DFT-PBEsol gives substitutional Zn on Ni sites at the Σ3 (112)[11̄0] STGB in CsCl-structured NiAl (solute concentration per unit boundary area: 1.24 nm⁻²) (remark: not checked against measurements) a lowest segregation energy relative to the same kind of site in bulk NiAl (negative if bound) of -0.33 eV.